First-principles data

compound & symmetry & functional & bulk modulus B [GPa] \\
\hline
Zr36InGe17N18 & P-6m2, #187 & r2SCAN meta-GGA & 165 \\